{"formula": "AgBiO2", "sg": "P4mm, #99", "xc": "PBE+D3(BJ)", "formation energy per atom [eV/atom]": -0.57}
{"formula": "WReTe4", "sg": "P-6m2", "xc": "PET-OMat-S (machine-learned potential)", "remark": "doubtful: it includes the strain energy of another functional's geometry", "formation energy per atom [eV/atom]": 0.06}